- aqueous cleavage of the Si-N bond of SiCl(OH)2-NHSiH3 (a cluster model of nitride with leftover Cl) by F⁻ with NH4⁺, 3 additional explicit water molecules, 1 M preassociated etchant, associative pathway: ωB97M-V/SMD//B3LYP-D4 (remark: this method missed its lab check) third-intermediate (adduct) electronic energy relative to the reactants at infinite separation -57.4 kJ/mol, TS4 electronic energy relative to infinitely separated reactants (Si-N bond scission) -45.1 kJ/mol, electronic energy of the product complex relative to the isolated reactants -73.9 kJ/mol
- the aqueous cleavage of the Si-O bond of SiF3-OSiH3 (a cluster model of SiO2) by H3PO4, 4 further explicit waters, etchant at 1 mol/L, associative path: ωB97M-V/SMD//B3LYP-D4 (remark: this method missed its lab check) third-intermediate (adduct) electronic energy relative to the reactants at infinite separation -55.9 kJ/mol, electronic energy change from the separated reactants to the fourth transition state (transfer of hydrogen) -42.2 kJ/mol, ΔE(INT4, adduct) vs. separated reactants -47.5 kJ/mol, relative electronic energy of the Si–O bond-breaking transition state TS5 (separated reactants as zero) -35.6 kJ/mol, electronic energy of the product complex relative to the isolated reactants -44.7 kJ/mol
- aqueous reaction Si(NH2)(OH)2-N(SiH3)2 + F⁻ + NH4⁺ (Si–N cleavage, silicon nitride cluster model), 3 additional explicit water molecules, 1 M preassociated etchant, associative pathway: ωB97M-V/SMD//B3LYP-D4 (remark: this method missed its lab check) third-intermediate (adduct) electronic energy relative to the reactants at infinite separation -53.7 kJ/mol, TS4 electronic energy relative to infinitely separated reactants (Si-N bond scission) -46.7 kJ/mol, electronic energy of the product complex relative to the isolated reactants -109.0 kJ/mol